DFT results

A neutral C vacancy defect (VC) (site 1 of 5) in trigonal Nb2Si3C5 (space group No. 156) (40-atom supercell, referenced to the pure elements) was studied in DFT (LDA) (remark: doubtful: it includes the strain energy of another functional's geometry), where its E_f equals 1.8 eV. orthorhombic ZrNb3Ti2Ge4 (space group No. 38) was studied in SevenNet-0 (machine-learned potential), where its enthalpy of formation equals -0.6 eV per atom. Within rMS-RPBEl, tetragonal Mn2Fe2Co (space group No. 139) is found to have a density of states within about 0.4 eV of the Fermi energy of 0.869 states/eV per atom, a spin polarisation in the vicinity of the Fermi level of 32.99 % and a largest atomic spin magnetic moment of 2.689 Bohr magnetons. Within DFT-r2SCAN, Au incorporated on the Cu sublattice (AuCu) in tetragonal Cu6GaO8 (space group No. 139) (1 out of 12) is found to have a density of states within about 0.4 eV of the Fermi energy of 0.419 states/eV per atom. Within DFT-HSE06, Rh incorporated on the Mo sublattice (RhMo) in D019 MoIr3 (1 out of 6) is found to have a substitutional energy of 1.9 eV. A neutral Ni vacancy in NbNi2 (space group I4/mmm) (27-atom cell, Ni-rich) was studied in DFT-r2SCAN, where its E_f equals 1.8 eV. Zr substituting for Hf in Hf2IrNi3Si4 (space group P-4m2) (1 in 8) was studied in DFT-r2SCAN, where its a-axis length equals 3.742 angstrom, its lattice parameter c equals 9.836 angstrom, its average of the 16 shortest interatomic distances from the doping site equals 2.982 angstrom and its relative change in volume per atom equals 0.159 %. S incorporated on the O sublattice (SO) (next to 2 Ti) in orthorhombic BaTiO3 (space group No. 38) (1 out of 24) was studied in DFT-HSE06 (remark: doubtful: the cells may differ in a second way, such as a distortion that only some of them made, so their differences needn't come from the stated change), where its a-axis length equals 4.115 angstrom, its lattice constant b equals 5.706 angstrom and its lattice parameter c equals 5.751 angstrom.